In₃GaAs₄ (I4/mmm) (+1.6% biaxial strain parallel to (001)) was studied in PET-OMat-S (machine-learned potential), where its strain energy per atom equals 4.431 meV/atom and its average in-plane stress (tensile positive) equals 1.903 GPa. purple plague (AuAl₂) (-1% biaxial strain parallel to (111)) was studied in MACE-MPA-0 (machine-learned potential), where its strain energy per atom equals 2.389 meV/atom and its average in-plane stress (tensile positive) equals -2.079 GPa. Be₃Zn₃S₄Te₂ (P3m1) (-1.5% biaxial strain parallel to (0001)) was studied in r²SCAN, where its strain energy per atom equals 4.800 meV/atom and its average in-plane stress (tensile positive) equals -2.572 GPa. Within MACE-MPA-0+D3(BJ) (machine-learned potential), ZrTe5 (Cmcm) (+1.5% shear strain between [001] and [010]) is found to have a strain energy per atom of 0.049 meV/atom and a tangential stress of 0.035 GPa. SbS (P3̄m1) (+0.5% biaxial strain parallel to (0001)) was studied in r²SCAN+D4, where its strain energy per atom equals 0.358 meV/atom and its average in-plane stress (tensile positive) equals 0.439 GPa. alpha-NbO₂ (I4₁/a) (biaxially strained by +1% in the (001) plane, cell otherwise fixed) was studied in rev-vdW-DF2, where its strain energy per atom equals 3.626 meV/atom and its average in-plane stress (tensile positive) equals 4.721 GPa. Sr₂Pt₄AgSb₃ (P4̄m2) (uniaxially strained by -1.5% along [001]) was studied in PET-MAD-S 1.6 (machine-learned potential), where its strain energy per atom equals 0.901 meV/atom and its axial stress under uniaxial loading (tensile positive) equals -0.782 GPa. Rb2K2ZnP2 (R-3m) (+1.2% uniaxial strain along [1-100]) was studied in PET-OMat-S (machine-learned potential), where its strain energy per atom equals 0.334 meV/atom and its axial stress under uniaxial loading (tensile positive) equals 0.241 GPa.